DFT results

formula, symmetry, case, method, result
CsCl-type NiAl, -, "(110) surface plane, 8.1 Å slab", MEAM (force field), surface energy γ 1.65 J/m²
Li2TaNbO6, R3, "neutral Li vacancy (site 1 of 2), 40-atom cell", mBJ, cell spin magnetic moment 1 Bohr magnetons; largest atomic spin magnetic moment 0.188 Bohr magnetons